DFT results

| formula | symmetry | theory | result |
|---|---|---|---|
| tetragonal Sr2Pd4CuP3 | P-4m2, tetragonal | r²SCAN | L* (CIELAB colour) 75; CIELAB red-green coordinate a* -2; CIELAB b* (+ yellow, − blue) 6; chroma C* 7 |
| orthorhombic EuPtCd | Pnma, orthorhombic | r²SCAN | number of 4d electrons per cadmium atom in filled states 9.9; occupied Cd 4d band center relative to the Fermi level -9.07 eV |